Calculated properties

Within MACE-MPA-0 (machine-learned potential), TiHfO4 (P2_1/m) is found to have a volume of 11.9 Å³/atom.
Within PET-OMAD-S (machine-learned potential), Hf5Zr3N8 (Cm) (-3% uniaxial strain along [010]) is found to have a volume of 11.4 Å³/atom.